Computed values

[HSE06] 3C-CSi, Au replacing Si (Au_Si), net spin 2 μB at charge -1 and 1 μB at charge -2 (remark: the spin is unsure; such values missed their lab check): relaxation energy (charge -1, from the geometry of charge -2) = 0.25 eV, Huang Rhys factor (charge -1, from the geometry of charge -2) = 4.8, effective phonon energy (charge -1, along the -1/-2 configuration coordinate) = 40 meV, relaxation energy (charge -2, from the geometry of charge -1) = 0.25 eV, Huang Rhys factor (charge -2, from the geometry of charge -1) = 4.7, effective phonon energy (charge -2, along the -1/-2 configuration coordinate) = 41 meV
[HSE06] HfO4Zr (Pc, No. 7), Cr replacing Hf (Cr_Hf), net spin 3 μB at charge -1 and 4 μB at charge -2 (remark: such values missed their lab check): relaxation energy (charge -1, from the geometry of charge -2) = 1.45 eV, Huang Rhys factor (charge -1, from the geometry of charge -2) = 30, effective phonon energy (charge -1, along the -1/-2 configuration coordinate) = 44 meV, relaxation energy (charge -2, from the geometry of charge -1) = 1.42 eV, Huang Rhys factor (charge -2, from the geometry of charge -1) = 36, effective phonon energy (charge -2, along the -1/-2 configuration coordinate) = 35 meV
[HSE06] beta-N4Si3, Si–Al complex (Si_N–Al_Si), on the N site with 3 Si neighbours at a mean 1.74 Å, net spin 1 μB at charge -1 and 0 μB at charge -2 (remark: one charge is never the lowest (negative U); the pair isn't bound at some charges; such values missed their lab check): relaxation energy (charge -1, from the geometry of charge -2) = 1.00 eV, Huang Rhys factor (charge -1, from the geometry of charge -2) = 24, effective phonon energy (charge -1, along the -1/-2 configuration coordinate) = 36 meV, relaxation energy (charge -2, from the geometry of charge -1) = 1.01 eV, Huang Rhys factor (charge -2, from the geometry of charge -1) = 23, effective phonon energy (charge -2, along the -1/-2 configuration coordinate) = 38 meV
[DD-r2SCAN] monoclinic HfO2 (P21/c), S on O's site next to interstitial H, on the O site with 3 Hf neighbours at a mean 2.08 Å, net spin 0 μB at charge +1 and 1 μB at charge 0 (remark: one charge is never the lowest (negative U); such values missed their lab check): relaxation energy (charge +1, from the geometry of charge 0) = 1.08 eV, Huang Rhys factor (charge +1, from the geometry of charge 0) = 29, effective phonon energy (charge +1, along the +1/0 configuration coordinate) = 31 meV, effective phonon energy (charge 0, along the +1/0 configuration coordinate) = 28 meV
[HSE06] beta-Ga2O3, vacancy–Be complex (V_O–Be_Ga), on the Ga site with 4 O neighbours at a mean 1.84 Å and the O site with 3 Ga neighbours at a mean 1.91 Å, net spin 1 μB at charge 0 and 0 μB at charge -1, in a metastable form at charge -1 (remark: one charge is never the lowest (negative U); from an extrapolated curve; such values missed their lab check): relaxation energy (charge -1, from the geometry of charge 0) = 1.23 eV, Huang Rhys factor (charge -1, from the geometry of charge 0) = 44
[DD-r2SCAN] Si-I, B–Al complex (B_Si–Al_Si), net spin 0 μB at charge 0 and 1 μB at charge -1 (remark: such values missed their lab check): relaxation energy (charge 0, from the geometry of charge -1) = 0.01 eV, Huang Rhys factor (charge 0, from the geometry of charge -1) = 0.43, effective phonon energy (charge 0, along the 0/-1 configuration coordinate) = 30 meV, relaxation energy (charge -1, from the geometry of charge 0) = 0.05 eV, Huang Rhys factor (charge -1, from the geometry of charge 0) = 1.2, effective phonon energy (charge -1, along the 0/-1 configuration coordinate) = 43 meV